Calculated properties

When Al2SeS [R3m] is calculated with LDA, the E_form is -0.8 eV/atom. We ran PBE on MgAl₂As₂ [R3̄m] and found that its E_form is -0.4 eV/atom. When ordered Hf₀.₇₅Zr₀.₂₅O₂ [Pmm2] is calculated with SevenNet-l3i5+D3(BJ) (machine-learned potential), the E_form is -3.5 eV/atom. We ran MACE-MPA-0 (machine-learned potential) on Sr₃Zr₂S₄Te₃ [I4mm] and found that its E_form is -1.4 eV/atom. We ran PET-MAD-S 1.6 (machine-learned potential) on Hg4ZnSe5 [I-4m2] and found that its E_form is -0.4 eV/atom. We ran LDA on PbMgO₂ [P4/nmm] (remark: doubtful: it includes the strain energy of another functional's geometry) and found that its E_form is -1.9 eV/atom. When Cd₆Se₅Te [P3m1] is calculated with r2SCAN, the E_form is -0.7 eV/atom. We ran LDA on Ba₃Ga₃Si₂VO₁₄ [P321] and found that its E_form is -2.9 eV/atom. We ran PET-OMat-S (machine-learned potential) on Hf₂NbCN₂ [I4mm] and found that its E_form is -1.3 eV/atom. When Fe₂Co₂Pd [I4mm] is calculated with MACE-MPA-0 (machine-learned potential) (remark: doubtful: it relaxed to a cell whose proportions differ from the given one's by over 8%), the E_form is 0.0 eV/atom. When Bi2Te3-type In2Te3 [R-3m] is calculated with LDA (remark: doubtful: it includes the strain energy of another functional's geometry), the E_form is -0.2 eV/atom. Experimentally, In2Te3 (F-43m) has a formation enthalpy of -192 kJ/mol. We ran PET-OMat-S (machine-learned potential) on W₃Mo₄ [R3m] and found that its E_form is 0.4 eV/atom.